Crystal, System, Functional, Remark, Result
hydroxylated m-HfO2(001) at a bridging OH coverage of 7.6 nm⁻², "Si atom (bonded to 4 Cl, and to O of the surface) of intact adsorbed SiCl4, coverage 0.95 per nm²", PBEsol ΔSCF on r²SCAN+rVV10 geometries, "its lab check passed, but had no case like this", "Si 2p3/2 binding energy (referenced to the vacuum level of the adsorbate-free surface, calibrated to one measured line) 108.35 eV"
perovskite-phase BaTiO3 with Bi occupying 4 of the Ba sites and Sc occupying 4 of the Ti sites in 8 formula units, "one quasi-random cell, stress-free, space group Cc, pseudocubic axes a ≤ b ≤ c, single domain at 0 K and fixed strain", PBEsol, "the same calculation in r2SCAN+rVV10 missed its lab check; the cell is polar, so this may be a frozen ferroelectric's response", smallest principal component of the static permittivity tensor 20.9; middle principal value of the diagonalised static permittivity tensor 48.1; highest principal value of the static permittivity tensor 54.6
the gas-phase reaction RuCp2 + Si(NH2)(OSiH3)3 → Ru(NH2)Cp + Si(OSiH3)3(cyclo[CHCHCHCHCH]), second reactant: a molecular model of an amino group on oxide; surface modeled: silicon oxynitride, r²SCAN-D4//ωB97X-D3(BJ), "not checked against measurements; another of the model's groups binds in the highest saddle, which may lie too low", "TS enthalpy at 298 K relative to separated reactants (singlet pathway, step 1 of 2) 205.1 kJ/mol"
amorphous 1:3:6 indium-gallium-zinc oxide, "Ga atom (neighbours O at 1.88, 1.90 and 1.90 Å; H at 2.13 Å; nearest metal Zn at 2.72 Å; 1.7 Å from the defect) with the most spin in its sphere at an O vacancy with one H 2.3 Å away (charge 0; as H on metal; the missing O was bonded to 1 Ga and 2 Zn; the metals nearest to the vacant site are Ga at 1.7 Å, Zn at 1.8 Å, Zn at 2.2 Å, Zn at 2.6 Å and Ga at 3.2 Å)", HSE06 on r²SCAN geometries, a learned potential made the glass; this form is never the stable one in HSE06, s-projected atomic spin population (PAW sphere) 0.122 electrons; p-orbital spin population in the atom's PAW sphere 0.107 electrons; l = 2 spin population in the atom's PAW augmentation sphere 0.005 electrons